Calculated properties

AgCdGaTe3 (Cm), (010) surface by r²SCAN+rVV10 => ionization potential (IP) 5.33 eV
zinc titanium nitride (P3m1, trigonal) by HSE06 => computed smallest direct gap 2.50 eV
Rh2O3(II)-type diindium trioxide by r²SCAN+rVV10 => enthalpy of formation -1.88 eV per atom [experiment: In2O3 (Ia-3): formation enthalpy = -934.5 kJ/mol]
Na2Ta7Nb2C9 (I4/mmm) by revTPSS => ρ_calc 10.34 g/cm³, N(E_F) 0.29 per eV per atom